PBE0-D3(BJ)/SMD//B3LYP-D4 predicts that the breaking of the Si–O bond by an aqueous F⁻ ion in a Si(OH)$_3$-OSi(NH$_2$)$_3$ cluster representing silicon oxynitride (3 further explicit waters, etchant at 1 mol/L, associative path) (remark: this method missed its lab check) has a ΔG(separated reactants → reactant complex) at 25 °C of 7.7 kJ mol⁻¹, a Gibbs energy of activation Δ‡G for TS1 measured from the isolated reactants (formation of the Si-F bond, 25 °C) of 49.4 kJ mol⁻¹, a free energy ΔG of the reaction intermediate referenced to infinitely separated reactants (adduct, 25 °C) of 34.6 kJ mol⁻¹, a Gibbs energy of the Si–O cleavage transition state (TS2) at 25 °C measured from the reactants at infinite separation of 58.3 kJ mol⁻¹ and a free energy of the product complex with respect to the isolated reactants at 25 °C of 22.8 kJ mol⁻¹.
HSE06 hybrid DFT predicts that O_i near the a-HfO$_2$/a-Al$_2$O$_3$ interface (3.2 Å into the amorphous HfO2 from interface 2, bonded to 1 Al + 1 Hf + 1 O at charge +2, bonded to 1 Al + 2 Hf at charge -2) (remark: one site in one model) has a total spin magnetization in charge state 0 of 0.00 μB, a nearest-neighbour distance of the O atom (O–O), q = 0 of 1.418 Å and an IAO-based partial atomic charge on O at total charge 0 of -0.42 e.
HSEsol predicts that F incorporated on the O sublattice next to In incorporated on the Hf sublattice ($\mathrm{F_{O}}$–$\mathrm{In_{Hf}}$) in monoclinic hafnium oxide (in its lowest form at each charge) (remark: the supercell may bias an open shell's anisotropy; not checked against measurements) has a minimum principal component of the elastic dipole tensor, charge state +1, Fermi level at the valence band maximum (positive for expansion) of 1.3 eV, an intermediate principal value of the elastic dipole tensor (positive = expansive) for charge state +1, Fermi level at the VBM of 4.7 eV and a largest principal value of the elastic dipole tensor in charge state +1 with the Fermi level at the VBM (positive for lattice expansion) of 5.6 eV.
r2SCAN meta-GGA gives tetragonal niobium trialuminide in I4/mmm, #139 (D022 structure, in tension along [100], other stresses relaxed) a d(Nb–Al) of the most stretched bond at tensile strain ε = 12.5% of 3.053 Å.